Crystal	Space group	System	Functional	Remark	Result
gas-phase reaction Co(iPr-amd)2 + HF → CoF(iPr-amd) + HiPr-amd	-	iPr-amd: N,N'-diisopropylacetamidinato	ωB97M-V//PBE0-D3(BJ)	not checked against measurements; the saddle lies below the separated products; the reactants first form a complex; the barrier from the reactants' complex may be much higher	enthalpy of activation, ΔH‡, at T = 298 K for a single step, with separated reactants as the zero of enthalpy -43.3 kJ mol⁻¹; one-step Gibbs free energy barrier at 298 K and 1 bar relative to the separated reactants 5 kJ mol⁻¹; one-step Gibbs free energy barrier at 500 K and 1 bar relative to the separated reactants 38 kJ mol⁻¹; one-step Gibbs free energy barrier at 700 K and 1 bar relative to the separated reactants 71 kJ mol⁻¹
the reaction CH3NC(CH3)NCH2* → CH2NC(CH3)NCH2* + H* on Ni-terminated δ-Ni2Si(100) (axes b < a < c)	-	-	harmonic transition-state theory on RPBE//rev-vdW-DF2	-	log₁₀ of the forward rate constant k$_{f}$ (s⁻¹) at 200 °C -1.4; log₁₀ of the forward rate constant k$_{f}$ (s⁻¹) at 300 °C 0.9; log₁₀ of the forward rate constant k$_{f}$ (s⁻¹) at 400 °C 2.6; log10 of the reverse rate constant in s⁻¹ at 300 °C, per site at unit coverages 8.5; log10 of the reaction probability per incident gas molecule at 300 °C -5.6
P63mc 4H-SiC with 6.25% Ga occupancy of the C sublattice (3.0×10²¹ cm⁻³)	-	periodic neutral impurity centers of 3m symmetry, hexagonal site with a first shell of 4 Si, pristine r2SCAN lattice vectors, non-SOC calculation	r2SCAN	not checked against measurements; another form is close in energy, and other methods may prefer it; the conduction band edge is ill-defined	shift on doping of the fourth-lowest level into which the conduction band edge splits (minority spin) 0.280 eV; spectral weight of the fourth-lowest level into which the conduction band edge splits (minority spin) 53 %
[Al(C$_{2}$H$_{5}$O$_{7}$P$_{2}$)(H$_{2}$O)$_{4}$] (solvent: water)	-	octahedral, singlet, ligand bound by 2 phosphoryl O, protonated at alcohol O and phosphoryl O; ligand, in any protonation state: 1-hydroxyethane-1,1-diphosphonate	ωB97M-V/SMD//B3LYP-D4 with 12 explicit outer waters	-	total intrinsic atomic orbital (IAO) charge on the outer waters 0.29 e
Y–O bond in gas-phase YO	-	-	B2GP-PLYP-D3(BJ)//ωB97X-D3(BJ)	not checked against measurements; an atom's spin-orbit lowering may be too small	bond dissociation energy at 0 K 7.22 eV
Co	P63/mmc	cleavage through a sheet of Pd on Co sites in the (0001) plane, 4.78 Pd per nm² or 1 per 4 primitive cells of the plane, neutral cell, cut between atomic planes 1.98 Å apart	r²SCAN+rVV10 on rescaled PBEsol geometries	not checked against measurements	W$_{sep}$(with Pd) − W$_{sep}$(pure) per Pd atom for rigid cleavage -0.47 eV; σ$_{max}$ of the rigid traction–separation curve (estimated at the PBEsol peak position) 33.8 GPa; relative change in maximum cleavage stress compared with the pristine crystal, estimated at the PBEsol peak-stress separation -8.4 %
Cu substituting for one Co atom at a depth of 3.8 Å in Si-terminated CoSi$_{2}$(111)	-	-	BEEF-vdW on rescaled rev-vdW-DF2 geometries	the same calculation in rev-vdW-DF2 missed its lab check on pure metals; the thin clean slab is slightly more stable with its upper planes slid	ΔE for host + Cu(s) → host with Cu replacing one Co + Co(s, ferromagnetic) 1.45 eV
gas-phase reaction SnCl → Sn + Cl	-	-	r²SCAN-D4//PBE0-D3(BJ)	spin-orbit coupling is treated only roughly	BDE_298 372.2 kJ mol⁻¹
amorphous oxide with a metal composition of In:Ga:Zn = 4:2:3	-	O atom (bonded to 2 In and 1 Ga; 3.68 Å from the defect) at an O vacancy holding one H (charge -1; as H on metal; the missing O was bonded to 1 In, 1 Ga and 2 Zn; nearest metals Ga at 1.7 Å, Zn at 2.1 Å, In at 2.5 Å, Zn at 2.9 Å and Zn at 3.5 Å)	HSE06 on r²SCAN geometries	such values missed their lab check; a learned potential made the glass; it may ionize in a larger cell; metals trap two of the electrons, and in HSE06 such forms are almost never as stable as charge +1	C_Q(¹⁷O) -4.34 MHz
orthorhombic titanium monosilicide (TiSi)	Pnma, #62	H$_\text{i}$ center, lowest-energy site, H coordinated by 4 Ti and 4 Si, relative to gas-phase H$_{2}$	r2SCAN	not checked against measurements	solution energy without ZPE correction 0.22 eV; dissolution energy including zero-point vibrational energy 0.26 eV
ZnO (space group P63mc) doped with 2.6×10²¹ cm⁻³ Si (6.25% of the Zn sublattice)	-	periodic neutral impurities, r2SCAN lattice of the undoped host, spin-orbit coupling neglected	r2SCAN	not checked against measurements	penetration of the Fermi level into the conduction band of the impurity-free host with as many electrons in a uniform positive background 2.436 eV
amorphous oxide with a metal composition of In:Ga:Zn = 4:1:1	-	O atom (bonded to 3 In and 1 Zn; 2.62 Å from the defect) at an O vacancy (charge 0; the missing O was bonded to 3 In and 1 Zn; nearest metals Zn at 1.9 Å, In at 2.0 Å, In at 2.1 Å, In at 2.3 Å and In at 3.7 Å)	r2SCAN	not checked against measurements; a learned potential made the glass; it may ionize in a larger cell; with the core hole its sign may differ	ΔE$_{B}$(O 1s, initial state) with respect to the pristine-film O average 0.13 eV; ΔE$_{B}$(O 1s, initial state) with respect to the same site in the defect-free cell 0.31 eV
cubic titanium(III) nitride (TiN)	Fm$\bar{3}$m, #225	close-packed step with a square microfacet (A-step) on the N termination of the (111) surface, single-height unreconstructed steps separated by 6.9 Å terraces on (112), edge termination ranked second in stability by PBEsol at the centre of the chemical potential window, lowest coordination number 3 on Ti, 1.3 N atoms missing per period with respect to bulk and terraces	r²SCAN+rVV10 on rescaled PBEsol geometries	this method missed its lab check; a single point with large forces left, so relaxing it would change the energy; run without spin, though a magnetic state lies lower; the unreconstructed terrace may be unstable against steps	step energy per repeat unit at the midpoint of the pure-element chemical potential limits -32 meV; step formation energy β per unit length (chemical potentials halfway between the elemental limits) -10.6 meV/Å; step energy per repeat unit under Ti-rich conditions (Δμ_Ti = 0 relative to elemental Ti) -2759 meV; step energy per repeat unit under N-rich conditions (Δμ_N = 0 relative to elemental N) 2696 meV
amorphous oxide with a metal composition of In:Ga:Zn = 2:2:1	-	O atom (bonded to 2 In and 1 Ga at 1.79 to 2.12 Å), defect-free quenched configuration #4	r²SCAN with semicore states	such values missed their lab check; a learned potential made the glass	C_Q(¹⁷O) 5.67 MHz
beta-trisilicon tetranitride	P6$_{3}$/m, #176	(C$_\text{Si}$–Mg$_\text{Si}$) defect complex, net charge -2 e	r2SCAN	such values missed their lab check	initial-state Si 2p core-level binding energy shift relative to the pristine crystal for an atom 3.7 Å from the defect center (higher value of 2 inequivalent site types at that distance) -0.49 eV; Si 2p E$_{B}$(defective) − E$_{B}$(pristine) in the initial-state picture for an atom 3.8 Å from the defect centre -0.50 eV; Si 2p E$_{B}$(defective) − E$_{B}$(pristine) in the initial-state picture for an atom 4.2 Å from the defect centre -0.36 eV
CuAu-I ordered In$_{0.5}$Ga$_{0.5}$As	P$\bar{4}$m2, #115	C$_\text{As}$ center, alloy with ordered site occupancies, energetically preferred defect structure taken separately for each charge	HSE06	not checked against measurements	lowest eigenvalue of the elastic dipole tensor in charge state -1, with the Fermi level at the VBM (positive for lattice expansion) -13.9 eV; intermediate principal value of the force dipole tensor (elastic dipole, positive for dilation of the crystal) in the -1 charge state, E$_{F}$ at the valence band top -11.7 eV; highest principal component of the elastic dipole tensor, P$_{max}$ (charge state -1, Fermi level at the valence band maximum, positive for expansion of the host) -10.3 eV